DFT results

compound & symmetry & case & lab value & method & remark & result \\
\hline
cubic calcium silver silicide (Ca2AgSi) & Fm-3m, No. 225 & - & - & HSE & - & c44 37.91 GPa; Voigt-Reuss-Hill Poisson ratio ν_VRH 0.290 \\
CoO & P42/mmc & on the lattice of CrO & - & HSE & doubtful & theoretical band gap 0.30 eV \\
hexagonal strontium telluride & P63/mmc, No. 194 & at 1.5 GPa & SrTe (rock-salt, Fm-3m) at ambient pressure: density = 4.83 g/cm³ & r²SCAN & - & lattice constant a 4.595 Å; length of lattice vector c 8.019 Å; mass density 4.874 g/cm3; average nearest-neighbor distance ⟨d_NN⟩ 3.325 Å \\
trigonal Si5C & P3m1, No. 156 & +1.6% biaxial strain in the (0001) plane, other dimensions held & - & optPBE-vdW & - & D(E) averaged from about 0.2 eV below to about 0.2 eV above E_F 0.052 states/eV per atom; energy difference ΔE with respect to the unstrained lattice 6.066 meV atom⁻¹; mean biaxial stress (tension positive) 3.449 GPa \\